Simulation summary

With LDA, we obtain for the (010) surface of LuTaO4 (space group Pc) (15.1 Å film) an E_vac − E_VBM of 7.62 eV.
With LDA, we obtain for a nanosheet of CdCl2-type manganous chloride (1-layer-thick film) (remark: not the ground state) a computed bandgap energy of 1.31 eV.
With PBEsol, we obtain for the ordered CoGe0.5Si0.5(100) surface (space group P21, monoclinic) (13.6 Å thick film) (remark: doubtful: it includes the strain energy of another functional's geometry) an E_surf of 1.80 J m⁻².
Calculations on substitutional carbon on the nitrogen site (CN) (site 1 of 2) in beta-trisilicon tetranitride (1 in every 24 substituted) with PBEsol yield an a-axis lattice constant of 7.668 Å, a unit-cell parameter c of 2.905 Å, an average distance from the dopant site to its 3 nearest neighbors of 1.809 Å and a relative change in mean atomic volume of 0.950 %.
With PBE, we obtain for Ag3TaS2Te2 (space group Cmm2, orthorhombic) an atomic volume of 31.0 Å³/atom.
Calculations on the TaWMo(100) surface (space group I4mm, tetragonal) (7.9 Å thick film) with r2SCAN+rVV10 yield a workfunction of 4.16 eV.
With PBEsol, we obtain for substitutional lead on the bismuth site (PbBi) in bismuth oxyselenide (space group I4/mmm, tetragonal) (doped with 10% lead) (remark: doubtful: the moment doesn't fit the electron count, so bands are partly filled on this k-mesh) a total spin magnetic moment of the cell of 0.778 μ_B and a largest local magnetic moment (spin contribution) of 0.072 μ_B.
Calculations on the ordered Sn0.5Ge0.5(0001) surface (space group R-3m, rhombohedral) (hydrogen-terminated film, 21.5 Å thick) with PBEsol yield a DOS near E_F (about ±0.2 eV) of 0.035 states/eV per atom.